1. Ti3MoCo2 (space group Fmm2), (110) facet, 4.3 Å slab: DFT-LDA (remark: doubtful: it includes the strain energy of another functional's geometry) specific surface energy 2.51 J m-2
2. CoTe (space group P63/mmc), (10-10) surface, 6.7 Å film: DFT (PBEsol) specific surface energy 0.68 J m-2
3. aluminum monoxycarbide (space group P-6m2), (11-20) facet, 5.2 Å slab: DFT (PBE) (remark: doubtful: it includes the strain energy of another functional's geometry) specific surface energy 1.29 J m-2
4. tetragonal rutile vanadium dioxide, (001) facet, 7.0 Å slab: revPBE (remark: doubtful: it includes the strain energy of another functional's geometry) specific surface energy 1.19 J m-2
5. θ-alumina (space group C2/m), (100) facet, 17.4 Å slab: rigid-ion Morse (force field) specific surface energy 1.73 J m-2; vs observed: Al2O3 (phase not stated): mean surface energy 0.905 J/m² (face)
6. Fe2VN3 (space group P3m1), (11-20) surface, 6.0 Å film: MACE-MPA-0 (machine-learned potential) specific surface energy 1.06 J m-2
7. InGaAl2N4 (space group I-4), (100) facet, 4.6 Å slab: DFT (PBE) specific surface energy 2.18 J m-2
8. orthorhombic silver indium sulfide, (110) facet, 10.6 Å slab: DFT-LDA (remark: doubtful: it includes the strain energy of another functional's geometry) specific surface energy 0.60 J m-2
9. B1 cerium monotelluride, (001) facet, 12.5 Å slab: SevenNet-0 (machine-learned potential) specific surface energy 0.33 J m-2
10. wurtzite aluminum nitride, (10-10) facet, 5.4 Å slab: DFT (PBE) specific surface energy 1.96 J m-2
11. TaNbN2 (space group Imm2), (100) surface, 7.3 Å film: DFT (PBE) (remark: doubtful: it includes the strain energy of another functional's geometry) specific surface energy 2.97 J m-2
12. T′-La2CuO4 (space group I4/mmm), (100) surface, 5.9 Å film: DFT (PBEsol) specific surface energy 1.10 J m-2
13. FeSi-type cobalt monosilicide, (001) facet, 4.4 Å slab: SevenNet-l3i5 (machine-learned potential) specific surface energy 1.64 J m-2
14. HfZrN2 (space group P-6m2), (11-20) surface, 4.7 Å film: PET-MAD-S 1.6 (machine-learned potential) specific surface energy 2.73 J m-2
15. alpha-MoSi2 (space group I4/mmm), (001) surface, 15.7 Å film: PET-OMat-S (machine-learned potential) specific surface energy 2.12 J m-2
16. B1 magnesium oxide, (110) facet, 6.0 Å slab: r2SCAN meta-GGA (remark: doubtful: it includes the strain energy of another functional's geometry) specific surface energy 2.45 J m-2; vs observed: MgO (Fm-3m): mean surface energy 1 J/m² (298 K)